Computed values

## H/O/TiN(111) with a full O layer on the next-layer N sites and an H:O ratio of 1:3, H sitting on O, reaction O-H* + Mo(NtBu)2(NMe2)2 → O-Mo(NtBu)2(NMe2)* + HNMe2 (with further changes of bonds; Mo(NtBu)2(NMe2)2 = bis(tert-butylimido)bis(dimethylamido)molybdenum), surface cell area 1.62 nm², p = 10 Pa
transition-state theory on rev-vdW-DF2//r2SCAN+rVV10 results
remark: this method missed its lab check on sticking probabilities; a structure isn't fully relaxed; an upper limit; no saddle was found; other bonds change too
log10 of the net rate per site in s⁻¹ at 150 °C, ignoring competing reactions: 4.2
log10 of the net rate per site in s⁻¹ at 250 °C, ignoring competing reactions: 4.1
log10 of the net rate per site in s⁻¹ at 350 °C, ignoring competing reactions: 4.1
log10 of the net rate per site in s⁻¹ at 450 °C, ignoring competing reactions: 4.0

## aminated monoclinic HfO2(001), with 3.8 bridging NH2 and 3.8 bridging OH per nm², reaction N-H* + HfCl4 → N-HfCl3* + HCl at a full inhibitor layer of butanethiol (bound by BuSH + NH2* → C4H9S* + NH3; 3.8 per nm²), less one molecule per cell,, 1.06 nm² cell, gas at 10 Pa
transition-state theory on ωB97M-V//r2SCAN+rVV10 results
remark: not checked against measurements; an unconfirmed saddle; the slab has a lower form; with estimated vibrations
log10 of the net rate per site in s⁻¹ at 150 °C, ignoring competing reactions: -14.4
log10 of the net rate per site in s⁻¹ at 250 °C, ignoring competing reactions: -9.1
log10 of the net rate per site in s⁻¹ at 350 °C, ignoring competing reactions: -5.5

## methylated amorphous SiO2 (a model of SiOCH), with 2.8 Si-CH3 and 1.4 OH per nm², reaction Ru(PhEt)(Et-chd) → Ru(PhEt)* + Et-chd (Ru(PhEt)(Et-chd) = (1-ethyl-1,4-cyclohexadiene)(ethylbenzene)ruthenium) at a full inhibitor layer of (dimethylamino)trimethylsilane (bound by SiMe3(NMe2) + H* → SiC3H9* + C2H7N; 0.7 per nm²), 1.45 nm² cell, gas at 10 Pa
transition-state theory on ωB97M-V//r2SCAN+rVV10 results
remark: not checked against measurements; crowded by its periodic images; no saddle was found; one patch of a glass that a learned potential made; the products lie above the transition state; the slab may have a lower form; with estimated vibrations
log10 of the net rate per site in s⁻¹ at 150 °C, ignoring competing reactions: -31.9
log10 of the net rate per site in s⁻¹ at 250 °C, ignoring competing reactions: -25.0
log10 of the net rate per site in s⁻¹ at 350 °C, ignoring competing reactions: -20.3